{"formula": "Pd5Cu2Zn2", "sg": "Cm", "xc": "r2SCAN", "plasma energy ħω_p [eV]": 4.94, "Fermi velocity vF (rms) [×10⁵ m/s]": 6.56, "bulk resistivity × electron mean free path [×10⁻¹⁶ Ω m²]": 13.9, "ωp,min [eV]": 4.30, "max. plasma freq. [eV]": 5.56, "ρ × λ (best axis) [×10⁻¹⁶ Ω m²]": 11.0}
{"formula": "HfFe4Sn", "sg": "F-43m", "xc": "r2SCAN", "calculated band gap including spin-orbit coupling [eV]": 0.00}
{"formula": "Y₂RhIn₈", "sg": "P4/mmm", "xc": "r2SCAN", "shear modulus [GPa]": 35.2, "Young's modulus E [GPa]": 90.6, "Poisson's ratio (μ)": 0.29, "crystallographic density Dx [g cm⁻³]": 7.73, "bulk modulus B [GPa]": 70.7, "universal anisotropy": 0.05}
{"formula": "La₂RhCuAu", "sg": "P2₁/m", "xc": "r2SCAN", "mean Bader charge on lanthanum atoms [e]": 1.38, "mean Bader charge on rhodium atoms [e]": -1.26, "mean Bader charge on copper atoms [e]": -0.20, "mean Bader charge on gold atoms [e]": -1.30}
{"formula": "CaY₂Mg₃", "sg": "P4/mmm", "xc": "r2SCAN", "⟨V_Bader⟩(Ca) [Å³]": 18.0, "⟨V_Bader⟩(Y) [Å³]": 24.3, "⟨V_Bader⟩(Mg) [Å³]": 35.6}
{"formula": "RbIn₃S₅", "sg": "P2/m", "xc": "r2SCAN+rVV10", "bulk modulus [GPa]": 44}
{"formula": "Ca2ZnSi3", "sg": "Imm2", "xc": "r2SCAN", "CIELAB lightness L*": 68, "CIE a*": 2, "CIELAB b*": -4, "C*ab": 5}
{"formula": "Sc2Pt", "sg": "Pnma", "xc": "r2SCAN", "wavelength at the reflectance minimum [nm]": 390, "reflectance at the dip [%]": 36}
{"formula": "CaPdIn₆", "sg": "P4/mmm", "xc": "r2SCAN", "bulk resistivity times mean free path along the axis where the product is largest [×10⁻¹⁶ Ω m²]": 20.4}
{"formula": "La₂Ni₄Ga₅", "sg": "Fmmm", "xc": "r2SCAN", "volume per atom [Å3/atom]": 17.1}
{"formula": "Sr2RhPd4Sb3", "sg": "P-4m2", "xc": "r2SCAN", "plasma energy ħω_p [eV]": 3.71, "Fermi velocity vF (rms) [×10⁵ m/s]": 4.13, "bulk resistivity × electron mean free path [×10⁻¹⁶ Ω m²]": 15.3, "ωp,min [eV]": 2.12, "max. plasma freq. [eV]": 4.29, "ρ × λ (best axis) [×10⁻¹⁶ Ω m²]": 11.8}
{"formula": "RhZn3", "sg": "I4/mmm", "xc": "r2SCAN", "bulk resistivity times mean free path along the axis where the product is largest [×10⁻¹⁶ Ω m²]": 17.6}
{"formula": "Y4Ni3Ru", "sg": "P4/mmm", "xc": "r2SCAN", "spectral reflectance R(λ) at 450 nm [%]": 43, "spectral reflectance R(λ) at 550 nm [%]": 45, "spectral reflectance R(λ) at 633 nm [%]": 51, "spectral reflectance R(λ) at 650 nm [%]": 52}
{"formula": "Sr₂Ge₂S₅", "sg": "P2₁/c", "xc": "r2SCAN", "bulk/shear modulus ratio": 1.73, "speed of longitudinal sound waves [km s⁻¹]": 4.22, "sound velocity vT (shear mode) [km s⁻¹]": 2.41, "average acoustic velocity [km s⁻¹]": 2.68, "characteristic Debye temperature Θ [K]": 276, "κ_min [W m-1 K-1]": 0.60}
{"formula": "CuMg₂GaSe₄", "sg": "I4̄2m", "xc": "r2SCAN", "Vzz(Cu) [×10²¹ V/m²]": 1.90, "EFG asymmetry parameter η at the Cu site": 0.00, "magnitude of CQ(Cu) [MHz]": 10.1, "position of the highest-frequency peak in the copper NQR spectrum [MHz]": 5.07, "Vzz(Mg) [×10²¹ V/m²]": -0.34, "EFG asymmetry parameter η at the Mg site": 0.00}
{"formula": "CaPb2PuO6", "sg": "P21/c", "xc": "r2SCAN shifted to the HSE06 gap", "long-wavelength refractive index": 2.23, "ε∞": 4.99, "real part of the complex refractive index at 589 nm": 2.34, "static electronic birefringence": 0.133, "Δn at 589 nm": 0.153, "absorption threshold for vertical transitions at α = 1 μm⁻¹ [eV]": 2.51}
{"formula": "K₃VO₃S", "sg": "P2₁/m", "xc": "r2SCAN shifted to the HSE06 gap", "long-wavelength refractive index": 1.81, "ε∞": 3.28, "real part of the complex refractive index at 589 nm": 1.86, "static electronic birefringence": 0.085, "Δn at 589 nm": 0.119, "Abbe number Vd": 21}
{"formula": "TiNb3Mn8", "sg": "Cm", "xc": "r2SCAN", "bulk modulus [GPa]": 96}
{"formula": "Ni₅B₁₆", "sg": "Pmma", "xc": "r2SCAN", "N(EF) [per eV per atom]": 0.23}
{"formula": "MnRh₅", "sg": "P4/mmm", "xc": "r2SCAN", "E_form [eV atom⁻¹]": -0.13}
{"formula": "TlGdMnS₃", "sg": "Cmcm", "xc": "r2SCAN+rVV10", "E_form [eV atom⁻¹]": -1.45}
{"formula": "CsMgAsCl₆", "sg": "P312", "xc": "r2SCAN+rVV10", "E_form [eV atom⁻¹]": -1.64}
{"formula": "Fr₂PuTe₃", "sg": "C2/m", "xc": "r2SCAN+rVV10", "nearest-neighbour bond length d(Pu–Te) [Å]": 3.10, "nearest-neighbour bond length d(Fr–Te) [Å]": 3.66}
{"formula": "Ce₅C₂Cl₉", "sg": "P1̄", "xc": "r2SCAN+U", "⟨V_Bader⟩(Ce) [Å³]": 20.7, "⟨V_Bader⟩(C) [Å³]": 14.5, "⟨V_Bader⟩(Cl) [Å³]": 28.3}